Simulation summary

With HISS, we obtain for a F-for-O substitution (F_O) in zircon-type ZrSiO4 (net spin 0 μB at charge +1 and 1 μB at charge 0) (remark: one charge is never the lowest (negative U)) a mass-weighted displacement ΔQ between charge states +1 and 0 of 1.76 amu^½ Å and a max. atomic displacement, +1/0 of 0.22 Å.
Calculations on a Zn atom (bonded to 4 O at 1.91 to 2.07 Å) in a-In–Ga–Zn–O with cation ratio In:Ga:Zn = 1:2:1 (defect-free, quenched sample 8) with LAK on r2SCAN geometries (remark: such values missed their lab check; a learned potential made the glass) yield a ⁶⁷Zn NMR quadrupolar coupling parameter C_Q of 25.2 MHz.
Calculations on a Ga atom (with a share of the trapped electrons; neighbours O at 1.84, 1.89 and 1.94 Å; nearest metal In at 2.55 Å; 1.39 Å from the defect) at an O vacancy (charge 0; the missing O was bonded to 2 In and 1 Ga; nearest metals Ga at 1.4 Å, In at 2.1 Å, In at 2.5 Å, Ga at 2.9 Å and Ga at 3.3 Å) in amorphous In-Ga-O with In:Ga = 1:2 with HSE06 ΔSCF on r2SCAN geometries (remark: not checked against measurements; a learned potential made the glass) yield a gallium 2p core-level binding energy minus its mean value in the film without defects of -0.51 eV.
Calculations on a C atom (in CHO2; bonded to H and 2 O) of reacted HCOOH (split into CHO2 (on Zn) and H (on O)) on bare wurtzite ZnO(10-10) (coverage 0.75 per nm²) with HSE06 ΔSCF on r2SCAN+rVV10 geometries (remark: other products may be lower; less sure, as electrons probably drifted into a level that the hole pulls down) yield a C 1s binding energy (referenced to the vacuum level of the adsorbate-free surface, calibrated to one measured line) of 293.95 eV.
Calculations on substitutional F on the O site in amorphous In-Zn-O (In:Zn = 1:2) (at an O site originally bonded to Zn at 1.95 Å, In at 2.15 Å, In at 2.23 Å, Zn at 2.46 Å, In at 2.48 Å) with HSE06 (relaxed in HSE06) (remark: a learned potential made the glass; not checked against measurements; one site in one model; one of its charges may have a lower form) yield a transition level (-1/+1) below Ec of -1.68 eV.
Calculations on an In atom (neighbours O at 2.11, 2.18, 2.21, 2.22, 2.28 and 2.39 Å; nearest metal Zn at 3.06 Å; 5.0 Å from the defect) at an O vacancy (charge +1; the missing O was bonded to 2 In, 1 Ga and 1 Zn; nearest metals Ga at 2.2 Å, Zn at 2.2 Å, In at 2.4 Å, In at 2.7 Å and In at 3.2 Å) in a-In–Ga–Zn–O with cation ratio In:Ga:Zn = 2:1:1 with r2SCAN (remark: a learned potential made the glass; this form is never the stable one in HSE06) yield a s-channel spin population in the atom's projector augmented-wave sphere of 0.002 electrons, an on-site p spin magnetisation within the PAW radius of 0.001 electrons and a d-orbital spin population in the atom's PAW sphere of 0.001 electrons.
With r2SCAN on PBEsol geometries, we obtain for randomly distributed substitutional Zr on Ru sites in Ru (ruthenium) (P6_3/mmc) (12.0 per 100 lattice sites) a DOS at EF of 0.81 states/(eV atom).
Calculations on SiHOC(CH3)(CHC(CH3)(O))(a) → SiOC(CH3)(CHC(CH3)(O))(a) + H(a) over ScSi(010) (Sc/Si-terminated, axes c < a < b) with rev-vdW-DF2 (remark: the barrier may be too low, as DFT didn't follow the whole path) yield a Si-H bond length in the transition state (breaking bond) of 2.44 Å, an imaginary frequency of the transition state (magnitude, rigid slab) of 525 1/cm, a Bader charge on the adsorbate in the transition state (net) of -2.21 e and a change in forward activation energy on including zero-point energy of -0.10 eV.
Calculations on the 48 Ga atoms in amorphous Ga-Zn-O with Ga:Zn = 2:1 (defect-free, quenched sample 7) with LAK on r2SCAN geometries (remark: such values missed their lab check; a learned potential made the glass) yield a mean absolute ⁷¹Ga quadrupolar coupling constant C_Q over all sites of 16.7 MHz, an average magnitude of C_Q(⁷¹Ga) for the 42 Ga atoms bonded to 4 O of 16.4 MHz and an average magnitude of C_Q(⁷¹Ga) for the 6 Ga atoms bonded to 5 O of 18.8 MHz.
Calculations on an extra W atom in amorphous Ga2O3 (charge +5, mean over cells' lowest sites) with r2SCAN (remark: this method missed its lab check; a learned potential made the glass; charge or spin leaves the guest in some cells) yield a d_min(W–X), X = any neighbouring atom of 1.81 Å.
With HSE06 on r2SCAN+rVV10 geometries, we obtain for layered hexagonal ZnO alloyed with Be (8.33% of the cation sublattice), flat layers imposed (clamped to the wurtzite phase's (0001) plane at -1% biaxial strain, one quasi-random Zn44Be4O48 cell) (remark: not checked against measurements) an energy of the highest occupied state measured from the wurtzite film's, with the anions as the common reference of 0.13 eV and a conduction band offset (this phase's CBM minus the wurtzite film's, aligned on the anions) of 0.32 eV.
Calculations on an ordered alloy with scandium at a site fraction x = 1/6 on the gallium sublattice of GaN (gallium nitride) (P6_3mc) (wurtzite structure, neutral Ga5ScN6 cell of symmetry P31m, in shear on (10-10) along [-12-10], other stresses relaxed) with r2SCAN yield a true stress in shear at 21% strain of 13.9 GPa, a true stress in shear at 24.5% strain of 14.6 GPa, a true stress in shear at 26.3% strain of 14.7 GPa, a true stress in shear at 28% strain of 14.6 GPa, a true stress in shear at 29.8% strain of 14.4 GPa and a true stress in shear at 31.5% strain of 13.9 GPa.
With HSE06, we obtain for substitutional Hf on an Al site near the amorphous HfO2/amorphous Al2O3 interface (1.1 Å into the amorphous Al2O3 from interface 1, at a site bonded to 5 O, Fermi level at the VBM of amorphous HfO2, against hcp Hf and fcc Al) (remark: one site in one model; a hybrid's energy for a metal is a doubtful reference; not checked against measurements) an E_f (q = +1) of -4.43 eV and an E_f (q = 0) of 0.76 eV.
With r2SCAN+rVV10 on r2SCAN geometries, we obtain for an extra Ir atom in organosilicate glass (SiCOH) with one methyl group to each Si (charge -1, Fermi level at mid-gap, mean over cells' lowest sites) (remark: not checked against measurements; the glass is a bond-switching model) an E_sol vs. bulk Ir of 4.76 eV and an incorporation energy relative to an isolated Ir atom of -2.82 eV.
With r2SCAN with HSE06 band edges, we obtain for a Ba-for-Ti substitution (Ba_Ti) in tausonite (strontium titanate) (with the pure elements as reservoirs) (remark: not converged with the cell's size; not checked against measurements) a formation energy (EF = Eg/2) of 9.28 eV and a stable charge state q at midgap EF of -2 e.
Calculations on HfS2 (P-3m1) with P on 1.04% of the S sites (3.1×10²⁰ cm⁻³) (bulk layered crystal, periodic array of neutral dopants, at the undoped r2SCAN+rVV10 lattice, no spin-orbit coupling) with LAK on r2SCAN+rVV10 geometries (remark: not checked against measurements) yield a doping-induced shift of the lowest level of the split valence band edge (minority spin) of -0.204 eV, a spectral weight of the lowest-lying minority-spin level derived from the valence-band edge of 9 %, a shift of the second-lowest minority-spin VBM-derived level upon doping of -0.016 eV, a minority-spin spectral weight of the second-lowest VBM sublevel of 72 %, a doping-induced shift of the third-lowest split valence-band-edge level in the minority-spin channel of 0.671 eV and a minority-spin spectral-weight fraction of the third-lowest VBM-derived level of 12 %.
With RPBE on rescaled r2SCAN geometries, we obtain for a free-standing [110] nanowire (d = 0.84 nm) of Ta2Si (ditantalum silicide) (I4/mcm) (30 atoms per repeat, as Ta20Si10, 300 K, current along the wire) (remark: not checked against measurements; partly reconstructed from the ideal cut) a ballistic conductance of 1.89 G₀, a ballistic conductance per unit cross-sectional area of 0.261 ×10¹⁵ S/m², a specific ballistic conductance (G/A) divided by its bulk value of 0.656, a σ/σ_bulk (same constant τ) of 0.356 and a majority-spin fraction of the ballistic conductance of 41 %.
With r2SCAN+rVV10, we obtain for polar orthorhombic (Pca21) HfO2 with Y on 12.5% of the cation sites and compensating vacancies on 3.12% of the O sites ((111) film at -2% biaxial strain, one quasi-random Hf28Y4O62 cell) an effective CN of Y of 6.8, a mean bond distance of Y to its bonded neighbours of 2.276 Å, an effective CN of Hf of 6.6, a mean bond distance of Hf to its bonded neighbours of 2.115 Å, an effective CN of O of 3.4 and a mean bond distance of O to its bonded neighbours of 2.128 Å.
Calculations on the etch step (*NH)2(*O)Si(OH) + HF(g) + HF(g) → (*NH)2(*O)SiF + HF(g) + H2O(g) (HF replacing OH, with a second HF as the proton's relay) on amorphous Si2N2O with 1.7 NH2, 3.4 OH and 3.4 NH per nm² (at the Si that starts bonded to O at 1.62, O at 1.66, N at 1.70 and N at 1.73 Å, whose 1.62 Å bond breaks, 1.18 nm² cell) with r2SCAN+rVV10 (remark: its edge-sharing tetrahedra may be unusually reactive; one patch of a glass that a learned potential made; one site of one small amorphous model; the surface is metastable, as it has a lower form) yield a zero-point energy correction to the reaction energy from separated reactants to separated products of 0.01 eV.
With r2SCAN+rVV10, we obtain for a Cl atom (bonded to 3 Mo of the surface; one of 4 alike) of reacted GeCl4 (split into Ge (on Mo) and 4 × Cl (on Mo)) on bare Mo(110) surface (coverage 0.89 per nm²) (remark: other products may be lower) a minimum Cl–Mo bond distance to the substrate of 2.51 Å, a longest adsorbate–surface Cl–Mo bond of 2.59 Å and a vertical position with respect to the top non-H surface atom prior to adsorption of 1.9 Å.
Calculations on a vacuum-separated Hf0.5Zr0.5O2 (-111) slab containing 6 cation layers and constructed from the monoclinic structure (space group P21/c) (Hf and Zr in alternate planes, bare, doped with 1 Y for Hf and 1 interstitial H per 44 Å² cell, dopants in the outermost cation layer) with one-shot HSE06 on r2SCAN+rVV10 orbitals and geometries (remark: the same calculation in r2SCAN+rVV10 missed its lab check) yield an energy of segregation from the film centre (negative if exothermic) of -1.770 eV per Y.
With optB88-vdW//rev-vdW-DF2, we obtain for the reaction SiCl4* → SiCl3* + Cl* on Ni/Si-terminated NiSi(111) precovered with 1.9 dmap per nm² (1.54 nm² cell, dmap: 1-dimethylamino-2-propoxide) (remark: the same calculation in rev-vdW-DF2 missed its lab check on clean surfaces' barriers; the layer has a lower arrangement that the search missed; DFT didn't follow the whole path; the clean surface's cell may differ in width) a change in transition-state energy from the clean surface, with both energies relative to the gas of -0.29 eV.
Calculations on an additional tin atom in the amorphous ZrB2 matrix (relaxed from the largest voids, mean over sites) with RPBE on r2SCAN geometries (remark: the same calculation in r2SCAN missed its lab check; a learned potential made the glass; other atoms move most in some hops; single hops understate the barrier to diffusion) yield a lowest barrier for a single hop of 3.13 eV and a saddle-point solution energy of the lowest-barrier hop vs. bulk Sn of 5.08 eV.
Calculations on the recoil ejection of Cl from the surface of HCl-modified (1.7 nm⁻²) reconstructed a-InGaZnO4 surface with OH (kick along the outward normal to the Cl atom, which has 1 Cl-Ga bond to the surface and is outermost, 1.16 nm² cell at 0 K, one trajectory after a recoil of 5.369 eV) with r2SCAN molecular dynamics (remark: a learned potential made the glass) yield a m(Cl) within the atomic spheres at t = 10.3 fs of 0.00 Bohr magnetons, a m(Cl) within the atomic spheres at t = 20.8 fs of 0.00 Bohr magnetons, a m(Cl) within the atomic spheres at t = 32.8 fs of 0.00 Bohr magnetons, a m(Cl) within the atomic spheres at t = 47.8 fs of 0.00 Bohr magnetons, a m(Cl) within the atomic spheres at t = 65.8 fs of 0.35 Bohr magnetons and a m(Cl) within the atomic spheres at t = 86.8 fs of 0.42 Bohr magnetons.